Calculated properties

With LAK on r²SCAN geometries, we obtain for a Ga atom (neighbours O at 1.86, 1.88 and 1.92 Å; nearest metal Zn at 2.77 Å; 1.89 Å from the defect) with the most spin in its sphere at an O vacancy holding one H (charge 0; as H on metal; the missing O was bonded to 1 Ga and 2 Zn; nearest metals Zn at 1.6 Å, Ga at 1.9 Å, Zn at 1.9 Å, Ga at 3.3 Å and Ga at 3.4 Å) in Ga-Zn-O in the amorphous phase (Ga:Zn at. ratio 1:1) (remark: not checked against measurements; a learned potential made the glass; the isotropic part lacks core polarization; this form is never the stable one in HSE06) a ⁶⁹Ga Fermi-contact hyperfine constant of 3331 MHz, a gallium-69 principal hyperfine value of least magnitude of 3254 MHz, a ⁶⁹Ga HFC tensor principal value of intermediate magnitude of 3255 MHz and a largest-magnitude principal component of the gallium-69 hyperfine interaction of 3484 MHz.
Calculations on the metal with the most spin at an O vacancy holding one H (charge 0; with one electron trapped on metals) in non-crystalline In–Ga–Zn oxide with [In]:[Ga]:[Zn] = 4:1:1 with r2SCAN (remark: not checked against measurements; a learned potential made the glass; this method's Ga and In couplings were 30 to 70% too small in two measured radicals; the isotropic part lacks core polarization; such forms are almost never the stable ones; most sites may ionize in a larger cell; some sites aren't minima in HSE06; some sites ionize in HSE06; some sites have a separate and much higher structure than the next lower charge's) yield an average isotropic hyperfine coupling of gallium-69 over 5 sites where that is Ga of 1390 MHz, a minimum isotropic ⁶⁹Ga HFC over 5 sites where that is Ga of 964 MHz, a max. A_iso(⁶⁹Ga) of 5 sites where that is Ga of 2039 MHz and a ⁶⁹Ga isotropic hyperfine constant a_iso, 1σ over 5 sites where that metal is Ga of 501 MHz.
Calculations on a Ga atom (neighbours O at 1.80, 1.87 and 1.96 Å; nearest metal Ga at 2.86 Å; 4.01 Å from the defect) with the most spin in its sphere at an O vacancy holding one H (charge 0; as H on metal; the missing O was bonded to 2 In and 2 Ga; nearest metals Ga at 1.7 Å, Ga at 2.3 Å, In at 2.4 Å, In at 2.6 Å and Ga at 3.6 Å) in amorphous In-Ga oxide (In:Ga = 1:2) with HSE06 on r²SCAN geometries (remark: not checked against measurements; a learned potential made the glass; it may ionize in a larger cell; this method's Ga and In couplings were 30 to 70% too small in two measured radicals; the isotropic part lacks core polarization; this form is never the stable one in HSE06) yield a ⁶⁹Ga Fermi-contact hyperfine constant of 3146 MHz, a gallium-69 principal hyperfine value of least magnitude of 3081 MHz, a ⁶⁹Ga HFC tensor principal value of intermediate magnitude of 3084 MHz and a largest-magnitude principal component of the gallium-69 hyperfine interaction of 3272 MHz.
Calculations on a Ga atom (neighbours O at 1.81, 1.86, 1.86 and 1.88 Å; nearest metal Ga at 3.00 Å; 4.4 Å from the defect) at an O vacancy (charge +1; the missing O was bonded to 2 Ga and 1 Zn; nearest metals Ga at 1.7 Å, Ga at 2.5 Å, Zn at 2.6 Å, Ga at 2.9 Å and Ga at 3.5 Å) in non-crystalline In–Ga–Zn oxide with [In]:[Ga]:[Zn] = 1:4:1 with r2SCAN (remark: not checked against measurements; a learned potential made the glass; it may ionize in a larger cell; this method's Ga and In couplings were 30 to 70% too small in two measured radicals; the isotropic part lacks core polarization; this form is never the stable one in HSE06) yield a ⁶⁹Ga Fermi-contact hyperfine constant of 199 MHz, a gallium-69 principal hyperfine value of least magnitude of 194 MHz, a ⁶⁹Ga HFC tensor principal value of intermediate magnitude of 194 MHz and a largest-magnitude principal component of the gallium-69 hyperfine interaction of 208 MHz.
Calculations on a Ga atom (neighbours O at 1.84, 1.84 and 1.91 Å; H at 1.61 Å; nearest metal Ga at 3.20 Å; 1.61 Å from the defect) at an O vacancy holding one H (charge 0; as H on metal; the missing O was bonded to 1 In and 2 Ga; nearest metals Ga at 1.8 Å, In at 2.1 Å, Ga at 2.8 Å, In at 3.5 Å and Ga at 3.7 Å) in In-Ga-O in the amorphous phase (In:Ga at. ratio 1:1) with HSE06 on r²SCAN geometries (remark: not checked against measurements; a learned potential made the glass; it may ionize in a larger cell; this method's Ga and In couplings were 30 to 70% too small in two measured radicals; the isotropic part lacks core polarization; this form is never the stable one in HSE06) yield a ⁶⁹Ga Fermi-contact hyperfine constant of 31.2 MHz, a gallium-69 principal hyperfine value of least magnitude of 26.4 MHz, a ⁶⁹Ga HFC tensor principal value of intermediate magnitude of 26.8 MHz and a largest-magnitude principal component of the gallium-69 hyperfine interaction of 40.4 MHz.